First-principles data

tungsten molybdenum sulfide (WMo₂S₆), two-dimensional crystal / LDA / CBM depth below vacuum: 4.4 eV
MgCdTe2 (R3m), (11-20) surface, 7.0 Å film / PBE+D3 / CBM depth below vacuum: 3.6 eV
Hf₄P₂SeS₃Cl₂, two-dimensional crystal / PBE (remark: doubtful) / CBM depth below vacuum: 5.1 eV
rhombohedral indium aluminum oxide (InAlO₃) (R3c), (11-20) slab, slab thickness = 7.7 Å / PBEsol+D3 / CBM depth below vacuum: 4.8 eV
YZnAsO (P4/nmm), (100) surface, 7.9 Å film / PBEsol / CBM depth below vacuum: 2.8 eV
α-V₂O₅(010), slab thickness = 11.7 Å / HSE06 / CBM depth below vacuum: 5.0 eV [expt.: V2O5 (Pmmn): electron affinity = 6.46 eV]
BN, film with its surfaces parallel to the (110) planes, thickness t ≈ 9 Å / PBE / CBM depth below vacuum: 4.3 eV
WZ GaAs(10-10), slab thickness = 7.0 Å / PBE / CBM depth below vacuum: 3.9 eV [expt.: GaAs (cubic, F-43m): electron affinity = 4.07 eV]
trigonal Zn₂STe(11-20) (P3m1), slab thickness = 6.1 Å / PBEsol / CBM depth below vacuum: 3.5 eV
CuPt-ordered AlGaAs₂(11-20), slab thickness = 10.0 Å / HSE06@PBE / CBM depth below vacuum: 4.1 eV
ZnSnO3, (001) film, about 12 Å thick, with S for the outermost O / r2SCAN / CBM depth below vacuum: 5.6 eV
rhombohedral ZnBeSTe(11-20) (R3m), slab thickness = 7.8 Å / PBE / CBM depth below vacuum: 3.3 eV
orthorhombic SnSiO₄(010) (Cmmm), slab thickness = 6.5 Å / PBE / CBM depth below vacuum: 6.0 eV
monoclinic HfO2 (P21/c), (001) surface, 5.2 Å film / PBE / CBM depth below vacuum: 2.9 eV [expt.: HfO2 (phase not stated): electron affinity = 2.5 eV]
trigonal magnesium zinc oxide (MgZnO₂) (P3m1), (11-20) slab, slab thickness = 8.2 Å / LDA / CBM depth below vacuum: 4.1 eV
N-melilite (Y₂Si₃N₄O₃), (100) slab, slab thickness = 3.8 Å / PBEsol / CBM depth below vacuum: 2.5 eV
GeO₂, film with its surfaces parallel to the (001) planes, ~7 Å thick, outermost Ge replaced by Hf / HSE06@PBE / CBM depth below vacuum: 2.1 eV
MgCdI3Cl, sheet / LDA / CBM depth below vacuum: 4.1 eV
monoclinic KO3Cl (P21/m), (010) surface, 14.0 Å film / PBEsol / CBM depth below vacuum: 1.6 eV
Sb4Se3Te3 (Pm), sheet, 3 layers / PBE+D3 (remark: doubtful) / CBM depth below vacuum: 5.0 eV
Ga₅As₂Sb₃, film with its surfaces parallel to the (100) planes, thickness ≈ 8 Å, indexed as {110} in the underlying cubic cell, N substituted for the outermost As / LDA / CBM depth below vacuum: 4.1 eV
monoclinic hafnium sulfide (HfS₃) (P2₁/m), two-dimensional crystal, layer count 2 / LDA / CBM depth below vacuum: 5.2 eV
ZnGeBr6 (R3), sheet, 2 layers / HSE06@PBE (remark: doubtful: the reference from which the result counts may be unsound) / CBM depth below vacuum: 5.3 eV
hexagonal-diamond Ge(11-20), 16.2 Å film with H-terminated surfaces / RPBE / CBM depth below vacuum: 3.5 eV
3R-MoSe₂, two-dimensional crystal, layer count 4 / HSE06@PBE (remark: doubtful) / CBM depth below vacuum: 3.6 eV
orthorhombic In₂SeS(100) (Pmn2₁), slab thickness = 8.1 Å / HSE06@PBE / CBM depth below vacuum: 4.3 eV
rhombohedral aluminum sulfide (Al₂S₃) (R-3c), (0001) slab, slab thickness = 10.9 Å / r2SCAN / CBM depth below vacuum: 5.6 eV
indium phosphide (InP), film with its surfaces parallel to the (110) planes, thickness t ≈ 10 Å / PBE+D4 / CBM depth below vacuum: 4.0 eV
theta-Al₂O₃(100), slab thickness = 17.4 Å / r2SCAN / CBM depth below vacuum: 2.2 eV [expt.: Al2O3 (amorphous): electron affinity = 3 eV]
BiSbSeTe2 (P21/m), sheet, 2 layers / PBE+D3 / CBM depth below vacuum: 4.5 eV
Sb₂Te₃, two-dimensional crystal, biaxially strained in-plane by -2% / PBEsol+D3(BJ) / CBM depth below vacuum: 4.3 eV
orthorhombic BC₂N(110) (P222₁), slab thickness = 12.8 Å / HSE06@PBE (remark: doubtful: the step to a band edge, which was taken from another method's bands, may not hold here) / CBM depth below vacuum: 4.7 eV